First-principles data

At the DFT (PBEsol) level, Mg$_{2}$IrAl$_{3}$ (space group P6$_{3}$/mmc) shows a calculated E$_{gap}$ of 0.00 eV.

According to HSE06 hybrid DFT, rock-salt BaO (space group Fm$\bar{3}$m) (at 2 GPa) has a calculated E$_{gap}$ of 3.19 eV. Measurements on BaO (Fm-3m) at ambient pressure find a band gap of 4.2 eV (single crystal).

At the r2SCAN meta-GGA level, Cs$_{3}$KAu$_{2}$P$_{2}$ (space group Pm) (remark: doubtful) shows a total (electronic + ionic) dielectric constant of 14.4.

According to vdW-DF3-opt1, MgCd$_{2}$HgO$_{4}$ (space group R3m) has a calculated E$_{gap}$ of 0.00 eV.